Simulation summary

model of the native oxide film on cobalt, wurtzite CoO(0001) with bridging OH at a surface density of 5.7 nm⁻², reaction HfCp(OMe)3 → Hf(C5H5)(OMe)2* + OMe* (HfCp(OMe)3 = (cyclopentadienyl)trimethoxohafnium), surface cell area 1.40 nm², p = 10 Pa by transition-state theory on r2SCAN+rVV10 (remark: this method missed its lab check on sticking probabilities; includes a rearrangement of the surface; other bonds change too; the saddle may be that of another motion; with estimated vibrations) -> log10 of the attempt frequency for reaction from the adsorbed state in s⁻¹ at 250 °C 13.5, base-10 logarithm of the unimolecular rate constant from the adsorbed state in s⁻¹ at 250 °C 8.9
t-phase (P42/nmc) HfO2 with Sn dopants on 3.12% of cation sites and non-charge-compensating vacancies on 3.12% of O sites, fully relaxed, single Hf31SnO62 SQS by r2SCAN+rVV10 -> effective coordination number of Sn 3.7, mean interatomic distance from Sn to its bonded neighbors 2.345 Å, effective coordination number of Hf 6.4, mean interatomic distance from Hf to its bonded neighbors 2.126 Å, effective coordination number of O 3.3, mean interatomic distance from O to its bonded neighbors 2.130 Å
the reaction Ti(NH3)Cl3* → TiCl3* + NH3* on N/Ti-terminated TiN(100) by harmonic transition-state theory on rev-vdW-DF2 (remark: this method missed its lab check on barriers; a lower minimum than the products' lies just after the saddle) -> log10 of the reverse rate coefficient in s⁻¹ per surface site at 300 °C, for unit coverages of the reacting species 9.1
amorphous oxide with a metal composition of In:Ga:Zn = 1:1:2, In atom (neighbours O at 2.09, 2.11, 2.30 and 2.37 Å; nearest metal Zn at 3.02 Å; 1.94 Å from the defect) with the most spin in its sphere at an O vacancy holding one H (charge 0; as H on metal; the missing O was bonded to 2 In and 2 Zn; nearest metals In at 1.9 Å, Zn at 2.0 Å, Zn at 2.2 Å, In at 2.7 Å and Zn at 3.5 Å) by HSE06 on r2SCAN geometries (remark: not checked against measurements; a learned potential made the glass; this method's Ga and In couplings were 30 to 70% too small in two measured radicals; the isotropic part lacks core polarization; this form is never the stable one in HSE06) -> ¹¹⁵In hyperfine tensor average (Axx + Ayy + Azz)/3 6020 MHz, smallest-magnitude principal value of the ¹¹⁵In hyperfine tensor 5905 MHz, principal value of A(¹¹⁵In) with the second-largest magnitude 5907 MHz, strongest principal hyperfine coupling to the indium-115 nucleus 6248 MHz
gaseous Al(SiH3)Cl, name: chloro(silyl)aluminium by B2GP-PLYP-D3(BJ)//ωB97X-D3(BJ) (remark: not checked against measurements) -> vertical ionization potential 7.60 eV, adiabatic ionization potential 6.74 eV, electron affinity (vertical) 1.30 eV, EA_adiab 1.77 eV, anion vertical detachment energy 2.14 eV
AlN(0001) slab in which three of every four top aluminum atoms carry NH2 and the fourth carries NH3, reaction N-H* + MoOF4 → N-MoOF3* + HF, surface cell area 1.00 nm², p = 10 Pa by transition-state theory on optB88-vdW//r2SCAN+rVV10 (remark: r2SCAN+rVV10 missed its lab check on sticking probabilities; an unconfirmed saddle; other bonds change too; the polar slab has an unscreened field; the saddle may be that of another motion; with estimated vibrations) -> log10 of the back-reaction rate constant in s⁻¹ at 250 °C 3.3, decadic logarithm of the reaction probability per incident molecule at 250 °C -2.0
Si-doped polar orthorhombic HfO2 (Pca2₁) with Si on 6.25% of cation sites, (111) epitaxial film, biaxial strain of -2%, alloy modelled by one Hf30Si2O64 SQS, spatially uniform switching where the spacer layers turn polar and the polar layers turn into spacers by DFT (r2SCAN) (remark: the same calculation in r2SCAN+rVV10 missed its lab check; another path to the same state is lower; real films switch at far lower fields) -> homogeneous-switching coercive field from the path's steepest slope, forward 5.0 MV/cm, intrinsic Ec from the steepest slope of the path (backward) 5.0 MV/cm
Si2H6* → SiH3SiH2* + H* on Ni/Si-terminated NiSi(111) by optB88-vdW//rev-vdW-DF2 (remark: the same calculation in rev-vdW-DF2 missed its lab check; no saddle was found on the path; the top lies below the separated reactants or products) -> energy barrier of the proposed pathway from the adsorbed reactant -0.05 eV, maximum energy along the proposed reaction path, relative to the gas-phase reactant -0.36 eV
*Mo(NH)F2 + *H → *Mo(NH)F + *HF over Mo/N-terminated β-phase Mo2N(001) by rev-vdW-DF2 (remark: this method puts whole depositions too far uphill) -> reaction energy E_rxn, non-interacting separate adsorbates 1.36 eV
the reaction Ni(cyclo[CCHCHCHCH])(Cp)* → Ni(Cp)* + cyclo[CCHCHCHCH]* on Al/Ni-terminated NiAl(110) by rev-vdW-DF2 (remark: the saddle has no imaginary mode on a rigid slab) -> Ni-C bond length in the transition state (breaking bond) 2.77 Å, q_ads(TS), net Bader charge -1.55 e, ZPE correction to the forward barrier -0.01 eV
amorphous oxide with a metal composition of In:Ga:Zn = 3:1:2, Ga atom (bonded to 4 O; 3.50 Å from the defect) at an O vacancy holding two H (charge +2; as one H on metal and a hydroxyl; the missing O was bonded to 2 In and 1 Ga; nearest metals Ga at 1.8 Å, In at 2.2 Å, In at 2.4 Å, Ga at 3.4 Å and Zn at 3.5 Å) by HSE06 on r2SCAN geometries (remark: such values missed their lab check; a learned potential made the glass; the sign means little, as η is near 1) -> gallium-71 quadrupolar coupling C_Q 11.6 MHz
the reaction Pt(CH3)(CO)* → Pt(CH3)* + CO* on Pt(111) by optB88-vdW//rev-vdW-DF2 (remark: this method puts whole depositions too far uphill) -> reaction energy E_rxn, non-interacting separate adsorbates 0.04 eV